Calculated properties

According to LAK on r²SCAN geometries, an O atom (bonded to 4 In; 2.46 Å from the defect) at an O vacancy holding one H (charge +1; as H on metal; the missing O was bonded to 3 In and 1 Zn; nearest metals Zn at 2.1 Å, In at 2.1 Å, In at 2.6 Å, In at 2.8 Å and Ga at 3.0 Å) in InGaZnO₄ with an amorphous structure (remark: such values missed their lab check; a learned potential made the glass; the structure isn't a minimum in HSE06) has a ¹⁷O quadrupole coupling C_Q (eQV_zz/h) of -2.67 MHz.
According to LAK on r²SCAN geometries, an O atom (bonded to 1 In and 2 Ga; 2.74 Å from the defect) at an O vacancy holding two H (charge +2; as one H on metal and a hydroxyl; the missing O was bonded to 1 In and 2 Ga; nearest metals In at 1.8 Å, Ga at 1.8 Å, Ga at 2.7 Å, Ga at 2.9 Å and Ga at 3.5 Å) in In-Ga-O in the amorphous phase (In:Ga at. ratio 3:1) (remark: such values missed their lab check; a learned potential made the glass) has a ¹⁷O quadrupole coupling C_Q (eQV_zz/h) of 4.59 MHz.
At the r2SCAN level, an O atom (bonded to 1 Ga and 2 Zn at 1.81 to 1.96 Å) in amorphous Ga-Zn oxide (Ga:Zn = 1:5) (defect-free, quenched sample 2) (remark: such values missed their lab check; a learned potential made the glass) shows a ¹⁷O quadrupole coupling C_Q (eQV_zz/h) of 4.92 MHz and an asymmetry η_Q of the quadrupole coupling tensor of 0.61.
According to HSE06 on r²SCAN geometries, an O atom (neighbours Ga at 1.77 Å (which has 4 O), Ga at 1.94 Å (3 O), Ga at 1.95 Å (6 O); 3.23 Å from the defect) at an O vacancy (charge 0; the missing O was bonded to 3 Ga; nearest metals Ga at 1.7 Å, Ga at 1.9 Å, Ga at 3.1 Å, Ga at 3.2 Å and Ga at 3.7 Å) in Ga₂O₃ with an amorphous structure (remark: such values missed their lab check; a learned potential made the glass; includes a lasting rearrangement of the glass) has a ¹⁷O quadrupole coupling C_Q (eQV_zz/h) of 5.13 MHz and an asymmetry η_Q of the quadrupole coupling tensor of 0.39.
According to r2SCAN, an O atom (bonded to 1 Ga and 2 Zn; 3.62 Å from the defect) at interstitial H (charge -1; as a hydroxyl; nearest metals Zn at 2.3 Å, Zn at 2.4 Å, Ga at 2.4 Å, Zn at 2.7 Å and Zn at 2.9 Å) in amorphous In-Ga-Zn-O (In:Ga:Zn = 1:3:6) (remark: such values missed their lab check; a learned potential made the glass; metals trap two of the electrons, and in HSE06 such forms are almost never as stable as charge +1) has a ¹⁷O quadrupole coupling C_Q (eQV_zz/h) of 5.62 MHz and an asymmetry η_Q of the quadrupole coupling tensor of 0.38.
At the r2SCAN level, an O atom (bonded to 1 Ga and 3 Zn; 2.89 Å from the defect) at an O vacancy holding one H (charge +1; as H on metal; the missing O was bonded to 1 In, 1 Ga and 1 Zn; nearest metals Ga at 1.7 Å, Zn at 1.9 Å, In at 2.9 Å, Zn at 3.5 Å and Ga at 3.5 Å) in amorphous In-Ga-Zn-O (In:Ga:Zn = 1:2:1) (remark: such values missed their lab check; a learned potential made the glass; includes a lasting rearrangement of the glass) shows a ¹⁷O quadrupole coupling C_Q (eQV_zz/h) of 0.89 MHz and an asymmetry η_Q of the quadrupole coupling tensor of 0.52.
At the r2SCAN level, an O atom (bonded to 2 In, 1 Ga and 1 Zn at 1.91 to 2.15 Å) in amorphous In-Ga-Zn-O (In:Ga:Zn = 4:1:1) (quenched structure 2, no defects) (remark: such values missed their lab check; a learned potential made the glass) shows a ¹⁷O quadrupole coupling C_Q (eQV_zz/h) of 3.14 MHz and an asymmetry η_Q of the quadrupole coupling tensor of 0.61.
According to LAK on r²SCAN geometries, an O atom (bonded to 4 Zn; 3.02 Å from the defect) at an O vacancy holding one H (charge +1; as H on metal; the missing O was bonded to 4 Zn; nearest metals Zn at 2.0 Å, Zn at 2.0 Å, Zn at 2.0 Å, Zn at 3.0 Å and Zn at 3.4 Å) in amorphous In-Ga-Zn oxide (In:Ga:Zn = 1:1:4) (remark: such values missed their lab check; a learned potential made the glass; the sign means little, as η is near 1) has a ¹⁷O quadrupole coupling C_Q (eQV_zz/h) of -1.46 MHz.